At the r2SCAN+rVV10 level, the reaction [C3H3N2]* + Ru(tmm)(CO)3 → [C3H3N2]Ru(tmm)(CO)2* + CO (Ru(tmm)(CO)3 = tricarbonyl(trimethylenemethane)ruthenium) at a full inhibitor layer of imidazole (bound by imidazole → C3H3N2* + ½ H2; 3.9 per nm²), less one molecule per cell, on clean TiN(100) (1.78 nm² periodic slab model) (remark: an unconfirmed saddle) shows a Ru–N distance between the reacting atoms in the transition state of 2.78 Å and a Ru–C distance between the reacting atoms in the transition state of 2.48 Å.